Simulation summary

Sr2Ca2S3O [Imm2] / vdW-DF-C09 (remark: doubtful: the cell and its end members may not have kept one structure) / mixing energy relative to SrCaO2 and SrCaS2 in the I41/amd structure: 119.8 meV per atom